[r2SCAN meta-GGA] ZrV2N in P4/nmm (remark: without LO-TO splitting): highest phonon wavenumber at q = 0 (without LO–TO splitting) = 520 1/cm
[DFT (PBEsol)] MnAu5 in Cmmm (remark: without LO-TO splitting): highest phonon wavenumber at q = 0 (without LO–TO splitting) = 174 1/cm
[PET-OMat-S (machine-learned potential)] ScGa2AlN4 in #111 (remark: without LO-TO splitting): highest phonon wavenumber at q = 0 (without LO–TO splitting) = 675 1/cm
[SevenNet-0 (machine-learned potential)] PtCuAl in #164 (remark: without LO-TO splitting): highest phonon wavenumber at q = 0 (without LO–TO splitting) = 248 1/cm
[DFT (PBEsol)] AgAlB4 in Immm (remark: without LO-TO splitting): highest phonon wavenumber at q = 0 (without LO–TO splitting) = 846 1/cm
[HSE06 hybrid DFT] SrPbCdO2Br2 in #8 (remark: without LO-TO splitting): highest phonon wavenumber at q = 0 (without LO–TO splitting) = 510 1/cm
[DFT (PBEsol)] CuCd2GaS4 in #82 (remark: without LO-TO splitting): highest phonon wavenumber at q = 0 (without LO–TO splitting) = 343 1/cm
[DFT (PBEsol)] ScTi4Cu in #123 (remark: without LO-TO splitting): highest phonon wavenumber at q = 0 (without LO–TO splitting) = 270 1/cm
[DFT (PBEsol)] Ag2ZnPbTe4 in #121, at 2 GPa (remark: without LO-TO splitting): highest phonon wavenumber at q = 0 (without LO–TO splitting) = 198 1/cm
[rVV10] TlIn3H4Se4 in #1, constrained to the TlIn3H4S4 lattice (remark: without LO-TO splitting): highest phonon wavenumber at q = 0 (without LO–TO splitting) = 4241 1/cm
[DFT (PBEsol)] La2CuAgGe2 in #187 (remark: without LO-TO splitting): highest phonon wavenumber at q = 0 (without LO–TO splitting) = 216 1/cm
[DFT (PBEsol)] CaGeO3 perovskite in #62, (100) in-plane biaxial strain of -0.75% (remark: without LO-TO splitting): highest phonon wavenumber at q = 0 (without LO–TO splitting) = 761 1/cm
[DFT (PBEsol)] Ru2AlSi2 in #164, constrained to the Co2AlSi2 lattice (remark: without LO-TO splitting): highest phonon wavenumber at q = 0 (without LO–TO splitting) = 546 1/cm
[r2SCAN+D3(BJ)] BiSb3S4Te2 in Cm, +1% uniaxial strain along [010] (remark: without LO-TO splitting): highest phonon wavenumber at q = 0 (without LO–TO splitting) = 262 1/cm
[HSE06 hybrid DFT] SrIrZn2 in #160 (remark: without LO-TO splitting): highest phonon wavenumber at q = 0 (without LO–TO splitting) = 223 1/cm
[DFT (PBEsol)] Ge4S3Te in #12 (remark: without LO-TO splitting): highest phonon wavenumber at q = 0 (without LO–TO splitting) = 213 1/cm